First-principles data

DFT-r2SCAN predicts that Au(Cu) (site 1 of 2) in MnPtCu2 (space group I-4m2, No. 119) (1/16 substitution) has a lattice constant a of 3.800 Å, a lattice constant c of 7.422 Å, a mean distance from the doped site to its 12 nearest neighbours of 2.717 Å and a change in volume per atom of 1.628 %.